First-principles data

SiB₃CP₃ [P3m1] was studied in r2SCAN meta-GGA, where its magnetic moment equals 0.0 μB per atom.

Within r2SCAN meta-GGA, InZrF₇ (indium zirconium fluoride) [P4₂nm] is found to have a magnetic moment of 0.0 μB per atom.

Within r2SCAN meta-GGA, cubic CdF₂ is found to have a magnetic moment of 0.0 μB per atom.

CsHf3SnSb4 [P6/mmm] was studied in r²SCAN+rVV10, where its magnetic moment equals 0.0 μB per atom.

Within r²SCAN+rVV10, Li₂CdSe₂ (lithium cadmium selenide) [P4̄m2] is found to have a magnetic moment of 0.0 μB per atom.

Within r²SCAN+rVV10, YSnI (yttrium tin iodide) [P4/nmm] is found to have a magnetic moment of 0.0 μB per atom.

LaPtGeSi₂ [Imm2] was studied in r2SCAN meta-GGA, where its magnetic moment equals 0.0 μB per atom.

Within r2SCAN meta-GGA, Na₃BaLaO₄ (sodium barium lanthanum oxide) [Cm] is found to have a magnetic moment of 0.0 μB per atom.

Within r2SCAN meta-GGA, Np₂N₂Se [P3̄m1] is found to have a magnetic moment of 0.0 μB per atom.

the Li-Sr-Pd compound LiSrPd₄ [Cmmm] was studied in DFT-LDA, where its magnetic moment equals 0.0 μB per atom.

the La-Pr-Mg compound LaPrMg₄ [F4̄3m] was studied in r2SCAN meta-GGA (remark: 4f moments left out), where its magnetic moment equals 0.0 μB per atom.

Within r²SCAN+rVV10, LaSnI [C2/m] is found to have a magnetic moment of 0.0 μB per atom.

Y3Th5Ru8 [Pm-3m] was studied in r²SCAN+rVV10, where its magnetic moment equals 0.0 μB per atom.

Within r2SCAN meta-GGA, La₃Mg₄Ge₄ (lanthanum magnesium germanide) [Immm] is found to have a magnetic moment of 0.1 μB per atom.

scrutinyite (PbO₂) was studied in optB86b-vdW, where its magnetic moment equals 0.0 μB per atom.

Pd₈B (palladium boride) [Pmmm] was studied in r2SCAN meta-GGA (remark: the magnetic order is undecided), where its magnetic moment equals 0.1 μB per atom.

Zr2Pb2C [P-3m1] was studied in r2SCAN meta-GGA (remark: the magnetic order is undecided), where its magnetic moment equals 0.1 μB per atom.

Within r2SCAN meta-GGA, Na₄O(SO₄) [I4̄] is found to have a magnetic moment of 0.0 μB per atom.

the Au-In-Bi compound Au₃InBi [Cc] was studied in r²SCAN+rVV10, where its magnetic moment equals 0.0 μB per atom.

Within DFT (PBE), Y₃Nb₂Si₃ (yttrium niobium silicide) [P6₃/mcm] is found to have a magnetic moment of 0.0 μB per atom.

Within r²SCAN+rVV10, Rb₂SiCl₆ [Fm3̄m] is found to have a magnetic moment of 0.0 μB per atom.

Tl₂Re₃Se₆ (thallium rhenium selenide) [C2/c] was studied in r²SCANh, where its magnetic moment equals 0.0 μB per atom.

PbMnO₃ (lead manganese oxide) [P4mm] was studied in r²SCAN+U, where its magnetic moment equals 0.6 μB per atom.

Within r2SCAN meta-GGA, Pb₃Te₄ (lead telluride) [R3̄m] is found to have a magnetic moment of 0.0 μB per atom.

Within DFT (PBE), Cs4LiTiO4 [I-4] is found to have a magnetic moment of 0.0 μB per atom.

Within r²SCAN+rVV10, YOBr [P4/nmm] is found to have a magnetic moment of 0.0 μB per atom.

Within r2SCAN meta-GGA, MoB₂P₄ [R3m] is found to have a magnetic moment of 0.0 μB per atom.

2H-AgAlO₂ was studied in r²SCAN+rVV10, where its magnetic moment equals 0.0 μB per atom.

Within r²SCAN+rVV10, Pb2Cd3Cl2F8 [I4/mmm] is found to have a magnetic moment of 0.0 μB per atom.

La3SnC [Pm-3m] was studied in r2SCAN meta-GGA, where its magnetic moment equals 0.0 μB per atom.

LuNi4Cd [F-43m] was studied in r²SCAN+rVV10, where its magnetic moment equals 0.0 μB per atom.

Rh₃Ge₇ (rhodium germanide) [Im3̄m] was studied in r2SCAN meta-GGA, where its magnetic moment equals 0.0 μB per atom.